First-principles data

crystal & symmetry & case & method & remark & result & measured \\
\hline
Ga2Al3P5 & C2 & Si substituting for Al (site 2 of 2), 1 in 9 & hybrid DFT (HSE06) & - & calculated largest spacing between adjacent energy levels near the Fermi level 2.127 eV; calculated E$_{gap}$ (HOMO-LUMO) 0.000 eV & - \\
Mg2CoWO6 & R3 & Ni substituting for Mg (site 1 of 2), 1 in 8 & DFT (r2SCAN) & - & lattice parameter a 5.116 Å; lattice parameter c 13.88 Å; avg. dopant–NN distance (6 neighbors) 2.082 Å; atomic volume change ΔΩ/Ω$_0$ -0.258 % & - \\
WNi$_7$ & P-6m2, hexagonal & point defect W$_\text{Ni}^{×}$ (site 3 of 3), 24-atom cell, W-rich & PET-OMAD-S (machine-learned potential) & - & E$_{form}$ 0.51 eV & - \\
Co3CuAl4 & P4/mmm & (110) surface, 10.0 Å film & r2SCAN+rVV10 & - & electronic DOS in a window of about ±0.2 eV centered on the Fermi energy 0.543 states/eV per atom & - \\
Y2PdAs2 & P63mc & (11-20) surface, 4.2 Å film & DFT-PBEsol & - & valence band maximum below the vacuum level 4.28 eV & - \\
osmium tetrachloride & Cmmm, orthorhombic & point defect Bi$_\text{Os}$, 1 in 6 & HSE06+D3(BJ) & doubtful: it includes the strain energy of another functional's geometry & substitution energy E$_{sub}$ -0.93 eV & - \\
SnGe & P21 & neutral Sn vacancy (site 2 of 3), 24-atom cell, Sn-rich & PET-OMat-S (machine-learned potential) & - & E$_{form}$ 1.45 eV & - \\
Sc$_6$ZnSb$_2$ & P-62m, hexagonal & - & DFT-PBEsol & - & electronic DOS in a window of about ±0.4 eV centered on the Fermi energy 1.309 states/eV per atom & - \\
strontium metatantalate & C2/m, monoclinic & (010) face, 7.7 Å film & DFT (LDA) & - & calculated direct gap E$_g$,dir 3.642 eV & bulk SrTa2O6 (orthorhombic, Pnma): band gap = 4.4 eV \\
Hg$_2$Zn$_3$Se$_2$Te$_3$ & R3m, rhombohedral & (11-20) face, 8.6 Å film & hybrid DFT (HSE06) & - & electron affinity 4.00 eV & - \\
Rb$_2$LaOsO$_6$ & Fm-3m, cubic & - & MACE-MPA-0 (machine-learned potential) & - & bulk modulus K 102 GPa & - \\
CaMgSn$_2$P$_4$O$_{16}$ & C2/m, monoclinic & - & r2SCAN+rVV10 & doubtful & hole effective mass (harmonic mean over directions) 2.028 m₀ & - \\
Fe10GaAl5 & C2 & neutral Fe-on-Al antisite (next to 10 Fe), 32-atom cell, from the pure elements & r2SCAN+rVV10 & doubtful: it includes the strain energy of another functional's geometry & E$_{form}$ 0.56 eV & - \\
Sr$_3$Au$_6$Zn$_3$AlGa$_2$ & F222, orthorhombic & - & PET-OMat-S (machine-learned potential) & - & transverse wave speed c$_T$ in a polycrystalline solid 1.197 km s⁻¹; Debye temperature (elastic) 143.6 K & - \\
CaY4Pt5 & P4/mmm & (101) surface, 10.2 Å film & DFT (r2SCAN) & - & electronic DOS in a window of about ±0.2 eV centered on the Fermi energy 0.541 states/eV per atom & - \\
HfZrSn$_2$S$_8$ & I-4m2, tetragonal & - & PET-MAD-S 1.6 (machine-learned potential) & doubtful: the cell is unstable against strain in DFT & bulk modulus K 84 GPa & - \\